{"compound": "α-alumina", "system": "Si_Al–Y_Al center, charge -1, atom: Y with 6 O at 2.15 to 2.22 Å and 1 Si at 2.61 Å, part of the defect", "method": "HSE06 ΔSCF on r2SCAN geometries", "remark": "such values missed their lab check, which had only other elements", "Y 3d core-level binding energy shift relative to substitutional Y on the Al site in charge state 0 [eV]": -2.31}
{"compound": "quartz (silica)", "space_group": "P3221", "system": "Zr_Si–K_i center, charge 0, spin 1/2, about C1 symmetry, nucleus: O with 1 Si at 1.58 Å and 1 Zr at 1.98 Å, 1.98 Å from the atom with the most spin", "method": "r2SCAN on HSE06 geometries", "remark": "this charge is never the stable one", "quadrupolar coupling constant χ of oxygen-17 [MHz]": -2.73, "integrated spin magnetization in the atom's Voronoi volume [electrons]": 0.046}
{"compound": "amorphous Al2O3 between W(110) electrodes with 6.2 more O per nm²", "system": "O atom (bonded to 1 Si at 1.61 Å and 2 Al at 1.83 to 1.97 Å; bonded to the added Si; 3.8 Å into the amorphous Al2O3 from the electrode's outer plane) at Si on Al's site (3.1 Å into the amorphous Al2O3 from the electrode's outer plane) in a stack", "method": "PBEsol ΔSCF on r2SCAN geometries", "remark": "atoms' shifts narrowly missed their lab check; one small model of the interface; the stack has a lower, rebuilt form; includes a wider rearrangement of the stack; the shift's zero is unsure by a few tenths of an eV", "O 1s core-level shift relative to the mean binding energy 3 to 5.5 Å from the metal in defect-free amorphous Al2O3 [eV]": 0.79, "O 1s core-level shift in the initial-state approximation, referenced to the average over sites 3–5.5 Å from the metal in defect-free a-Al2O3 [eV]": 0.66, "final-state (screening) contribution to the O 1s binding-energy shift with respect to the mean peak position 3–5.5 Å from the metal in amorphous Al2O3 without the defect [eV]": 0.13}
{"compound": "one O atom on free-standing monolayer h-BN with a four-atom hole (one B and its three neighbours)", "method": "r2SCAN+rVV10", "remark": "not checked against measurements; roughly relaxed, and needn't be a minimum or a saddle", "energy of the atom held in the neck of the largest channel, relative to the free atom [eV]": -0.32}
{"compound": "iridium monosilicide (IrSi)", "space_group": "Pnma", "system": "bound Br–vacancy pair, with the vacancy on the Ir site,, bromine with 6 Si and 1 Ir in its coordination shell", "method": "PBEsol on rescaled r2SCAN geometries", "remark": "not checked against measurements; the lowest interstitial has a host atom off its site, which may take a high barrier to reach; the small cell strains the interstitial, raising its energy", "binding energy of interstitial bromine to the vacancy excluding ZPE (positive for attraction) [eV]": 3.50, "zero-point-corrected vacancy binding energy E_bind of interstitial Br (ZPE from r2SCAN, positive when binding is favorable) [eV]": 3.49}
{"compound": "one N atom on free-standing monolayer h-BN with a single B vacancy whose 3 rim atoms are replaced by O", "method": "rev-vdW-DF2 on r2SCAN+rVV10 geometries", "remark": "r2SCAN+rVV10 missed the one such barrier measured; a trap on the path costs more to leave; the highest hop lies on one face, not in the crossing; the atom probably desorbs more easily than it passes; the top is a crossing of two spin states, not a saddle; changing places with one of the sheet's atoms may be far easier; partly strain, at r2SCAN+rVV10's lattice constant", "through-sheet diffusion barrier measured from the landing position [eV]": 0.66}
{"compound": "zinc-blende SiGe", "space_group": "F-43m", "system": "P_Si–F_i center, an ordered alloy, charge 0, Cs symmetry, local vibrational mode: the 4th highest of 7, in a phonon gap", "method": "r²SCAN", "mode kinetic energy fraction on the defect P": 0.74, "kinetic energy fraction of the mode localized on a Ge neighbor at 2.46 Å from the defect P": 0.06, "kinetic energy fraction of the mode localized on a Ge neighbor at 2.44 Å from the defect P": 0.02, "vibration angle of the defect's P atom from a ⟨111⟩ direction [°]": 21}
{"compound": "interstitial hydrogen close to the interface of SiO2 with the (11-20) face of 4H-SiC", "system": "z = 4.3 Å into a-SiO2 (z = 0 at interface 1), nearest bonded atoms 1 O at q = +1 and 1 Si at q = -1", "method": "HSE06", "remark": "one site in one model", "total spin magnetic moment (q = -1) [μ_B]": 0.00, "closest-neighbor bond length of the H atom, to Si, charge state -1 [Å]": 1.469, "IAO charge of the H atom, charge state -1 [e]": -0.22}
{"compound": "H3O⁺-assisted hydrolysis of Ge(OH)3–OGe(OH)3 (a cluster mimicking GeO2) at the Ge–O bond in water", "system": "associative alternative to the lowest reaction path identified, at 1 M etchant with 6 more explicit waters", "method": "PBE0-D3(BJ)/SMD//B3LYP-D4", "remark": "this method missed its lab check; probably too high, as the hydronium must stay beside the bond", "Gibbs free energy barrier at 25 °C (largest rise from the reactants or any preceding minimum) [kJ mol⁻¹]": 62.2}
{"compound": "single quintuple layer of Ga2SeTe2 in the α-In2Se3 type with Te-Ga-Se-Ga-Te atomic sheets from the bottom", "system": "in a form that is polar, but stacked as AbBaC, on the polar form's lattice", "method": "r2SCAN+rVV10", "remark": "not checked against measurements; the gap closes away from the polar form, so it's sensitive to the k-mesh; the polar form has no barrier to reversal", "ΔE relative to the polar phase [meV per 5-atom cell]": 20.40}
{"compound": "surface reaction CH3C(CH2)(CH3)NH2_ads → CH3C(CH)(CH3)NH2_ads + H_ads on single-crystal W(110)", "method": "rev-vdW-DF2", "remark": "this method missed its lab check", "transition-state energy relative to the adsorbed reactant [eV]": 0.48}
{"compound": "amorphous In-Ga oxide (In:Ga = 1:2)", "system": "Ga atom (bonded to 4 O; 3.88 Å from the defect) at interstitial H (charge -1; as a hydroxyl; nearest metals Ga at 2.4 Å, Ga at 2.6 Å, In at 2.7 Å, Ga at 2.9 Å and In at 2.9 Å)", "method": "r²SCAN", "remark": "not checked against measurements; a learned potential made the glass; metals trap two of the electrons, and in HSE06 such forms are almost never as stable as charge +1; includes a lasting rearrangement of the glass; without the cell's charged background, about 0.2 eV higher per unit of positive charge; with the core hole its sign may differ", "initial-state Ga 1s binding energy relative to the average for gallium in the defect-free film [eV]": -0.14, "change in the atom's initial-state Ga 1s binding energy on introducing the defect [eV]": -0.13}
{"compound": "uncoated AlN(10-10) substrate", "system": "ordered monolayer of the sulfonic acid C4H10O3S (R-SO3H → RSO3* + H*, R = butyl, H* on a surface anion), coverage 4.32 molecules nm⁻², 2 per surface cell", "method": "optB88-vdW on rev-vdW-DF2 geometries", "remark": "not checked against measurements", "energy of reaction per attached molecule starting from the unfunctionalised substrate and the gas (negative if downhill) [eV]": -4.89}
{"compound": "In-site Al with added F close to the a-HfO2/a-In2O3 interface", "system": "within non-crystalline In2O3, 3.0 Å from interface no. 1", "method": "HSE06", "remark": "one site in one model", "total spin magnetic moment (q = 0) [μ_B]": 1, "peak single-atom spin from Hirshfeld population analysis, on O, in the 0 charge state [μ_B]": 0.53}
{"compound": "one additional Cl atom incorporated in an amorphous Ta50N32O18 matrix", "system": "in one cell, at the highest saddle of the easiest endless path, with nearby atoms Ta 2.30, Ta 2.33, Ta 2.45, N 2.48, N 2.62, Ta 2.65, Ta 2.90 Å away, without zero-point energy", "method": "PBEsol on rescaled r2SCAN geometries", "remark": "not checked against measurements; a cell of the glass isn't fully settled; the settled glass's own saddles weren't calculated, which makes the barrier unsure; a most stable site has a host atom moved to another place, and a lower one may have been missed; an unconverged hop may be higher; for H in metallic glasses such barriers are mostly above the measured ones; a learned potential made the glass", "activation energy for diffusion Qd [eV]": 5.19}
{"compound": "F diffusion along the Σ5 (310)[001] symmetric tilt grain boundary in fcc Ir", "method": "r²SCAN", "remark": "this method missed its lab check", "energy penalty for substitutional occupancy by F relative to its most stable state there [eV]": 0.00, "E(F_Ir + V_Ir pair) − E(most stable F state there) [eV]": 0.94, "ΔE(F_i) relative to the most stable F state there [eV]": 0.10}
{"compound": "pristine Ru(0001) slab", "system": "band of the rock of CH3 bonded to In (the higher in wavenumber of 2 such; one mode per cell) at the reacting site after the step InMe3 → InMe2* + Me*, cell area 1.0 nm²", "method": "r2SCAN+rVV10", "remark": "not checked against measurements; the product may have lower forms", "IR intensity per cell from the dynamic dipole normal to the surface [km/mol]": 30}
{"compound": "amorphous In-Zn-O with In:Zn = 1:5", "system": "O atom (bonded to 1 In and 3 Zn; 3.61 Å from the defect) at an O vacancy with one H 2.3 Å away (charge -1; as H on metal; the missing O was bonded to 1 In and 4 Zn; the metals nearest to the vacant site are Zn at 1.5 Å, Zn at 1.7 Å, Zn at 2.0 Å, Zn at 2.4 Å and In at 2.4 Å)", "method": "HSE06 on r2SCAN geometries", "remark": "such values missed their lab check; a learned potential made the glass; it may ionize in a larger cell; metals trap two of the electrons, and in HSE06 such forms are almost never as stable as charge +1", "¹⁷O C_Q [MHz]": 2.80}
{"compound": "HZO (HfZrO4)", "space_group": "Pc", "system": "N_O–W_Hf center, polar orthorhombic phase, Hf and Zr in alternate (001) planes, charge 0, spin 1/2, on the O site with 2 Hf and 1 Zr at a mean 2.11 Å, about C1 symmetry, nucleus: Hf with 7 O at 2.02 to 2.31 Å, 3.77 Å from the atom with the most spin", "method": "HSE06", "integrated spin magnetization in the atom's Voronoi volume [electrons]": 0.004, "integrated d spin density inside the atomic PAW sphere [electrons]": 0.003}
{"compound": "bixbyite yttrium oxide", "system": "Ca_Y–H_i center, charge 0, on the Y site with 6 O at 2.28 Å, atom: Y with 6 O at 2.23 to 2.34 Å and 1 H at 2.36 Å, 2.4 Å from the defect", "method": "PBEsol ΔSCF on r2SCAN geometries", "remark": "such values missed their lab check, which had only other elements", "Y 3d core-level shift relative to the same site in the perfect crystal [eV]": 0.06, "Y 3d core-level shift with respect to the site-averaged pristine bulk value [eV]": 0.03}
{"compound": "hexagonal wurtzite CdSe (P6₃mc) containing 4.9×10²⁰ Cl per cm³ on Se sites, 2.78% of them", "system": "neutral dopants in a periodic supercell, lattice constants fixed at the undoped r2SCAN+rVV10 values, without SOC", "method": "TASK on r2SCAN geometries", "remark": "the same calculation in HSE06 missed its lab check", "computed band-gap change ΔEg for jellium electron doping of the pure host to the same carrier concentration [eV]": -0.040, "optical gap widening in a charged cell of the undoped host with as many extra electrons and a uniform positive background [eV]": 1.070, "m*_opt (undoped host + jellium, same electron concentration) [mₑ]": 0.339, "unscreened plasma frequency of the undoped host with the same number of electrons in a jellium background [eV]": 1.41}
{"compound": "amorphous Ga-Zn oxide (Ga:Zn = 1:1)", "system": "O atom (bonded to 3 Ga and 1 Zn; 2.93 Å from the defect) at an O vacancy holding one H (charge +1; as H on metal; the missing O was bonded to 2 Ga and 1 Zn; nearest metals Ga at 1.8 Å, Ga at 2.7 Å, Zn at 3.0 Å, Zn at 3.5 Å and Ga at 3.6 Å)", "method": "HSE06 on r2SCAN geometries", "remark": "such values missed their lab check; a learned potential made the glass", "¹⁷O C_Q [MHz]": 3.37}
{"compound": "am-In2O3", "system": "In atom (bonded to 5 O; to 6 O without the defect; 2.55 Å from the defect) at an O vacancy (charge 0; the missing O was bonded to 3 In; nearest metals In at 1.8 Å, In at 2.0 Å, In at 2.6 Å, In at 3.5 Å and In at 3.8 Å)", "method": "LAK on r2SCAN geometries", "remark": "such values missed their lab check, which had only other elements; a learned potential made the glass; the structure isn't a minimum in HSE06", "¹¹⁵In quadrupolar coupling constant C_Q [MHz]": 275}
{"compound": "OsAl", "space_group": "Pm-3m", "system": "suspended (110)-oriented film, 0.21 nm in thickness,, 1 monolayer", "method": "r²SCAN", "remark": "not checked against measurements; the relaxation wasn't fully converged; magnetic here, unlike the bulk, perhaps spuriously", "per-atom excess energy E_exc vs. bulk (0 K) [eV/atom]": 1.976, "excess energy per unit nominal surface area at 0 K [J/m^2]": 2.49}